Formula & Space group & System & Functional & Remark & Result \\
\hline
an isolated pair of neutral Mn and Kr atoms & - & lowest electronic state found, relative to the separate atoms & scalar-relativistic Hartree-Fock & not checked against measurements & pair potential V(r) at r = 0.25 Å 9380.4 eV; pair potential V(r) at r = 0.3 Å 6179.6 eV; pair potential V(r) at r = 0.35 Å 4195.2 eV; pair potential V(r) at r = 0.4 Å 2859.0 eV; pair potential V(r) at r = 0.45 Å 2021.9 eV; pair potential V(r) at r = 0.5 Å 1482.3 eV \\
Sc3OsC4 & Immm & r2SCAN structure, axes a < b < c & LAK + Boltzmann transport with a constant relaxation time & the same calculation in r2SCAN missed its lab check on Hall coefficients for a constant mean free path; the mean Hall coefficient's sign depends on the scattering that is assumed; so anisotropic that a polycrystal's value can lie far from the mean & ordinary R_H at 295 K (H ∥ a, low-field limit, negative if electron-like) -2.20 ×10⁻¹⁰ m³/C; weak-field ordinary Hall coefficient at 295 K with the magnetic field along the b axis 4.11 ×10⁻¹⁰ m³/C; ordinary weak-field Hall coefficient at 295 K with the field along the c axis (negative for electron-like carriers) -0.557 ×10⁻¹⁰ m³/C; ordinary ⟨R_H⟩ (295 K, B → 0, orientation average) 0.452 ×10⁻¹⁰ m³/C \\